First-principles data

We ran r2SCAN on r2SCAN+rVV10 geometries on a surface Hf atom (bonded to 6 O, and to N of the adsorbate; 1.8 Å below the adsorbate-free surface's top heavy atom) beside the adsorbed product of the step O-H* + O-Sn(NMe2)3* → (O)2Sn(NMe2)2* + HNMe2 (earlier: Sn(NMe2)4 binds at O-H and loses NMe2 as HNMe2) on hydroxylated m-HfO2(-111) with terminal and bridging OH coverages of 2.3 and 2.3 nm⁻² (0.76 nm⁻² coverage) (remark: the product may have lower forms) and found that its Bader atomic charge q(Hf) in the electronic ground state is 2.65 e and its Bader atomic charge q(Hf) in the core-hole final state, hole charge counted is 2.77 e.